Calculated properties

Ca1 Mn2 O6 S2 Sr4 (space group P-4m2) / r²SCAN / 4d-projected local density of states at the Fermi level per eV per strontium atom 0.007 / 3d-projected local density of states at the Fermi level per eV per calcium atom 0.005 / 3d-projected local density of states at the Fermi level per eV per manganese atom 0.44 / 2p-projected local density of states at the Fermi level per eV per oxygen atom 0.14 / 3p-projected local density of states at the Fermi level per eV per sulfur atom 0.010
intermetallic La3PdIn5 (space group P-62m) / r²SCAN / 5d-projected local density of states at the Fermi level per eV per lanthanum atom 0.59 / 4f-projected local density of states at the Fermi level per eV per lanthanum atom 0.058 / 4d-projected local density of states at the Fermi level per eV per palladium atom 0.18 / 5s-projected local density of states at the Fermi level per eV per indium atom 0.063 / 5p-projected local density of states at the Fermi level per eV per indium atom 0.19
intermetallic YZr6Sn4 (space group R-3m) / r²SCAN / 4d-projected local density of states at the Fermi level per eV per yttrium atom 0.85 / 4d-projected local density of states at the Fermi level per eV per zirconium atom 1.15 / 5s-projected local density of states at the Fermi level per eV per tin atom 0.013 / 5p-projected local density of states at the Fermi level per eV per tin atom 0.21
hafnium bismuth arsenide (Hf2BiAs) (space group R3m) / r²SCAN / 5d-projected local density of states at the Fermi level per eV per hafnium atom 0.13 / 6s-projected local density of states at the Fermi level per eV per bismuth atom 0.001 / 6p-projected local density of states at the Fermi level per eV per bismuth atom 0.016 / 4s-projected local density of states at the Fermi level per eV per arsenic atom 0.00 / 4p-projected local density of states at the Fermi level per eV per arsenic atom 0.007
RbRhNpS3 (space group P21/m) / r2SCAN+rVV10 / 4d-projected local density of states at the Fermi level per eV per rhodium atom 1.11 / 6d-projected local density of states at the Fermi level per eV per neptunium atom 0.11 / 5f-projected local density of states at the Fermi level per eV per neptunium atom 0.60 / 3p-projected local density of states at the Fermi level per eV per sulfur atom 0.21
Ca2 P1 Pd6 Si1 (space group Pmmn) / r²SCAN / 3d-projected local density of states at the Fermi level per eV per calcium atom 0.15 / 4d-projected local density of states at the Fermi level per eV per palladium atom 0.24 / 3p-projected local density of states at the Fermi level per eV per silicon atom 0.58 / 3p-projected local density of states at the Fermi level per eV per phosphorus atom 0.50
Cr2RuIr5 (space group Amm2) / r²SCAN / 3d-projected local density of states at the Fermi level per eV per chromium atom 1.00 / 4d-projected local density of states at the Fermi level per eV per ruthenium atom 0.71 / 5d-projected local density of states at the Fermi level per eV per iridium atom 0.52
La8IrSn2 (space group C2/m) / r²SCAN / 5d-projected local density of states at the Fermi level per eV per lanthanum atom 1.06 / 4f-projected local density of states at the Fermi level per eV per lanthanum atom 0.11 / 5d-projected local density of states at the Fermi level per eV per iridium atom 0.38 / 5s-projected local density of states at the Fermi level per eV per tin atom 0.021 / 5p-projected local density of states at the Fermi level per eV per tin atom 0.18
intermetallic Zr2Co2Ga (space group Immm) / r²SCAN / 4d-projected local density of states at the Fermi level per eV per zirconium atom 0.87 / 3d-projected local density of states at the Fermi level per eV per cobalt atom 0.50 / 4s-projected local density of states at the Fermi level per eV per gallium atom 0.015 / 4p-projected local density of states at the Fermi level per eV per gallium atom 0.32
intermetallic Sc8Co2Bi (space group C2/m) / r²SCAN / 3d-projected local density of states at the Fermi level per eV per scandium atom 0.77 / 3d-projected local density of states at the Fermi level per eV per cobalt atom 0.38 / 6s-projected local density of states at the Fermi level per eV per bismuth atom 0.022 / 6p-projected local density of states at the Fermi level per eV per bismuth atom 0.076
barium iridium silicide (Ba2IrSi) (space group R3m) / r2SCAN+rVV10 / 5d-projected local density of states at the Fermi level per eV per barium atom 0.79 / 5d-projected local density of states at the Fermi level per eV per iridium atom 0.65 / 3p-projected local density of states at the Fermi level per eV per silicon atom 0.49
intermetallic Ti12Al3Sn (space group Pmmm) / r²SCAN / 3d-projected local density of states at the Fermi level per eV per titanium atom 1.14 / 3p-projected local density of states at the Fermi level per eV per aluminum atom 0.36 / 5s-projected local density of states at the Fermi level per eV per tin atom 0.026 / 5p-projected local density of states at the Fermi level per eV per tin atom 0.21
Mn2RhGe (space group F-43m) / r²SCAN / 3d-projected local density of states at the Fermi level per eV per manganese atom 0.36 / 4d-projected local density of states at the Fermi level per eV per rhodium atom 0.41 / 4s-projected local density of states at the Fermi level per eV per germanium atom 0.043 / 4p-projected local density of states at the Fermi level per eV per germanium atom 0.31
Ba1 O8 P2 Rh1 (space group C2/m) / r²SCAN / 5d-projected local density of states at the Fermi level per eV per barium atom 0.017 / 4d-projected local density of states at the Fermi level per eV per rhodium atom 1.38 / 3p-projected local density of states at the Fermi level per eV per phosphorus atom 0.010 / 2p-projected local density of states at the Fermi level per eV per oxygen atom 0.15
intermetallic Au2Zn8Sn (space group C2/m) / r²SCAN / 5d-projected local density of states at the Fermi level per eV per gold atom 0.066 / 3d-projected local density of states at the Fermi level per eV per zinc atom 0.007 / 5s-projected local density of states at the Fermi level per eV per tin atom 0.033 / 5p-projected local density of states at the Fermi level per eV per tin atom 0.56
intermetallic ScFeIn5 (space group P4/mmm) / r²SCAN / 3d-projected local density of states at the Fermi level per eV per scandium atom 0.50 / 3d-projected local density of states at the Fermi level per eV per iron atom 0.68 / 5s-projected local density of states at the Fermi level per eV per indium atom 0.036 / 5p-projected local density of states at the Fermi level per eV per indium atom 0.16
Sc6NiGe2 (space group P-62m) / r²SCAN / 3d-projected local density of states at the Fermi level per eV per scandium atom 0.75 / 3d-projected local density of states at the Fermi level per eV per nickel atom 0.35 / 4s-projected local density of states at the Fermi level per eV per germanium atom 0.008 / 4p-projected local density of states at the Fermi level per eV per germanium atom 0.27
niobium nickel silicide (NbNi12Si3) (space group P4/mmm) / r²SCAN / 4d-projected local density of states at the Fermi level per eV per niobium atom 0.14 / 3d-projected local density of states at the Fermi level per eV per nickel atom 0.22 / 3p-projected local density of states at the Fermi level per eV per silicon atom 0.18
Ce1 O1 Sb1 Zn1 (space group P4/nmm) / r²SCAN / 5d-projected local density of states at the Fermi level per eV per cerium atom 0.002 / 4f-projected local density of states at the Fermi level per eV per cerium atom 0.11 / 3d-projected local density of states at the Fermi level per eV per zinc atom 0.00 / 5s-projected local density of states at the Fermi level per eV per antimony atom 0.00 / 5p-projected local density of states at the Fermi level per eV per antimony atom 0.004 / 2p-projected local density of states at the Fermi level per eV per oxygen atom 0.003
cesium copper tin bromide (Cs3Cu2SnBr9) (space group P-3m1) / r2SCAN+rVV10 / 3d-projected local density of states at the Fermi level per eV per copper atom 0.89 / 5s-projected local density of states at the Fermi level per eV per tin atom 0.22 / 5p-projected local density of states at the Fermi level per eV per tin atom 0.072 / 4p-projected local density of states at the Fermi level per eV per bromine atom 0.19
intermetallic MgZrPt2Bi2 (space group I-42d) / r²SCAN / 4d-projected local density of states at the Fermi level per eV per zirconium atom 0.097 / 5d-projected local density of states at the Fermi level per eV per platinum atom 0.007 / 6s-projected local density of states at the Fermi level per eV per bismuth atom 0.003 / 6p-projected local density of states at the Fermi level per eV per bismuth atom 0.012
Mo12PtGe3 (space group Pmmm) / r²SCAN / 4d-projected local density of states at the Fermi level per eV per molybdenum atom 0.51 / 5d-projected local density of states at the Fermi level per eV per platinum atom 0.37 / 4s-projected local density of states at the Fermi level per eV per germanium atom 0.008 / 4p-projected local density of states at the Fermi level per eV per germanium atom 0.10
intermetallic La2Y2Rh3 (space group I213) / r²SCAN / 5d-projected local density of states at the Fermi level per eV per lanthanum atom 0.53 / 4f-projected local density of states at the Fermi level per eV per lanthanum atom 0.080 / 4d-projected local density of states at the Fermi level per eV per yttrium atom 0.60 / 4d-projected local density of states at the Fermi level per eV per rhodium atom 0.19
intermetallic Cu5Zn5Ga2 (space group R-3m) / r²SCAN / 3d-projected local density of states at the Fermi level per eV per copper atom 0.064 / 3d-projected local density of states at the Fermi level per eV per zinc atom 0.007 / 4s-projected local density of states at the Fermi level per eV per gallium atom 0.043 / 4p-projected local density of states at the Fermi level per eV per gallium atom 0.39